LAK on r2SCAN geometries gives a Zn atom (bonded to 4 O at 1.89 to 2.03 Å) in underdense amorphous InGaZnO₄ of density 5.53 g/cm³ (quenched, defect-free, sample ID 3) (remark: such values missed their lab check; a learned potential made the glass) a ⁶⁷Zn quadrupolar coupling constant C_Q of -20.0 MHz.